compound & symmetry & case & method & remark & electron work function [eV] \\
\hline
PtSi2Zr2 & No. 127 & (1 0 0)-oriented surface, film thickness 12.7 Å & DFT (PBEsol) & - & 3.6 \\
Al2Ni3Zn & No. 123 & (1 1 0)-oriented surface, film thickness 4.1 Å & HSE06 hybrid DFT & doubtful & 4.6 \\
FeNiPt & - & (100) thin film, ~8 Å thick, indexed on the ordered crystal's axes, outermost Fe replaced by Mn & r2SCAN meta-GGA & - & 4.9 \\
AlCaMgPt2 & - & (100) thin film, approximately 10 Å thick & r2SCAN meta-GGA & - & 3.7 \\
FeGa3Nb2 & No. 194 & (10-10)-oriented surface, film thickness 13.1 Å & HSE06 hybrid DFT & doubtful & 4.2 \\
AgO3Se & No. 11 & isolated sheet, 1-layer slab & HSE06+D3(BJ) & - & 6.1 \\
GeLaPt2 & No. 63 & (1 0 0)-oriented surface, film thickness 10.2 Å & SCAN+rVV10 & - & 3.8 \\
GaTiZn & No. 187 & (11-20)-oriented surface, film thickness 4.2 Å & rev-vdW-DF2 & - & 4.7 \\
Al4Ru5Ti & No. 123 & (1 1 0)-oriented surface, film thickness 6.4 Å & HSE06 hybrid DFT & - & 4.8 \\
AlAuNb & No. 187 & (11-20)-oriented surface, film thickness 6.6 Å & DFT (PBEsol) & doubtful: the smearing may have much effect on the result & 4.7 \\
Ca3PdIn3Ge2 & P-62m & (10-10) surface, 12.6 Å film & DFT (PBEsol) & - & 3.3 \\
CdCl2F2Rb2 & - & (100) thin film, ~9 Å thick, indexed on the ordered crystal's axes, outermost Cd replaced by Cu & vdW-DF-cx & doubtful & 5.3 \\
CoPt3 & - & (111) thin film, approximately 11 Å thick & DFT (PBEsol) & - & 5.5 \\
CaP3 & - & (110) thin film, thickness of about 11 Å, with substitution of the outermost P by Sb & r2SCAN meta-GGA & - & 4.5 \\
Mg2YAs2 & P-3m1 & (0001) surface, 13.7 Å film & optB88-vdW & - & 2.4 \\
AgAl3Ta2 & No. 194 & (10-10)-oriented surface, film thickness 13.4 Å & SOGGA & - & 4.3 \\
IrV5 & No. 65 & (0 1 0)-oriented surface, film thickness 12.5 Å & r2SCAN meta-GGA & - & 4.8 \\
FeHf2V3 & No. 194 & (10-10)-oriented surface, film thickness 4.4 Å & HSEsol & - & 3.6 \\
SrMgPd4Sn2 & R-3m & (11-20) surface, 4.5 Å film & DFT (PBEsol) & - & 3.8 \\
AgCl6InK & No. 5 & (1 0 0)-oriented surface, film thickness 6.9 Å & DFT (PBEsol) & - & 6.7 \\
Hf2NbCN2 & I4mm & (100) surface, 9.5 Å film & DFT (PBEsol) & - & 3.4 \\
SiTi & No. 65 & (1 0 0)-oriented surface, film thickness 5.4 Å & HSEsol & - & 4.0 \\
AlCrCu & No. 129 & (1 0 1)-oriented surface, film thickness 8.3 Å & MS-PBEl & - & 3.9 \\
AgAuInY & - & (110) thin film, thickness of about 10 Å, with substitution of the outermost Ag by Cu & DFT (PBEsol) & - & 3.8 \\